First-principles data

formula & system & functional & remark & core-level O 1s binding energy (from the vacuum level of the adsorbate-free surface, calibrated to one measured line) [eV] & core-level O 1s binding-energy shift (relative to the substrate's own line) [eV] \\
\hline
amorphous SiO₂ surface at a coverage of 4.1 Si-CH₃ groups per nm² & surface O atom (bonded to 2 Si; 3.8 Å below the adsorbate-free surface's top heavy atom) beside reacted XeF2 (split into Xe (with no bond to the surface), CH3F (with CH3 from the slab, with no bond to the surface) and F (on Si)), adsorption density 0.69 nm⁻² & HSE06 ΔSCF on r2SCAN+rVV10 geometries & its lab check passed, but had no case like this; one small patch, and a learned potential made the glass; other products may be lower & 537.23 & -0.05 \\